* α-quartz SiO$_{2}$, Be$_{Si}$ center, charge -1, spin 1/2, about C1 symmetry, nucleus: Be with 4 O at 1.55 to 1.65 Å, part of the defect, 1.65 Å from the atom with the most spin: HSE06 hybrid DFT isotropic ⁹Be hyperfine coupling a 3.99 MHz, axial ⁹Be hyperfine coupling b (A∥ = a + 2b) 0.98 MHz, quadrupole coupling eQVzz/h of ⁹Be 0.89 MHz, field-gradient asymmetry η 0.76, net spin on the atom (in its Voronoi cell) -0.011 electrons, net s spin on the atom (in its PAW sphere) -0.003 electrons
* diamond cubic Si in Fd$\bar{3}$m, Be$_{Si}$ center, charge -1, spin 1/2, about C3v symmetry, nucleus: Be with 4 Si at 2.20 to 2.37 Å, part of the defect, 2.37 Å from the atom with the most spin: HSE06 hybrid DFT (remark: probably depends on the cell's size) isotropic ⁹Be hyperfine coupling a -1.83 MHz, axial ⁹Be hyperfine coupling b (A∥ = a + 2b) -1.78 MHz, quadrupole coupling eQVzz/h of ⁹Be 0.83 MHz, field-gradient asymmetry η 0.00, net spin on the atom (in its Voronoi cell) 0.125 electrons, net s spin on the atom (in its PAW sphere) 0.002 electrons